First-principles data

When BGa4P5 (space group I-4) is calculated with GFN1-xTB (tight binding), the bulk modulus B0 is 75 GPa.